Simulation summary

1. (C5H5)Al(N(CH3)2)2 adsorbed on RuAl(110) with mixed Al/Ru termination: RPBE//rev-vdW-DF2 (remark: the same calculation in rev-vdW-DF2 missed its lab check; an adsorbate's ring lies on the surface, and has nearly left its metal) formation energy referenced to the free CpAl(N(CH3)2)2 molecule -1.45 eV, E_f (vs. Al(s), CH4(g), NH3(g), H2(g)) 9.52 eV
2. P-for-Si substitution in the near-interface region of SiO2 on polar-oriented 4H-SiC, 1.4 Å into the 4H-SiC from interface 2, the C face, (000-1), of 4H-SiC against SiO2, at a site bonded to 4 C, Fermi level at the VBM of 4H-SiC, against black P and Si: DFT-r2SCAN (remark: one site in one model; not checked against measurements) defect formation energy in charge state +1 -0.36 eV
3. SiH3SiHSiH3 adsorbed on Ru/Si-terminated CsCl-type RuSi(110) precovered with 6.2 CO per nm², 0.97 nm² cell: optB88-vdW//rev-vdW-DF2 (remark: the same calculation in rev-vdW-DF2 missed its lab check on clean surfaces; an adsorbed state may be short-lived) formation energy referenced to gas-phase SiH4 and H2 -0.87 eV
4. Pd2Si (palladium silicide) (No. 189), neutral missing palladium atom, rich limits set by the pure elements or spontaneous vacancies, ignoring other compounds: optB86b-vdW on r2SCAN geometries (remark: not checked against measurements) formation energy under Pd-rich conditions 1.64 eV, formation energy under Si-rich conditions 0.62 eV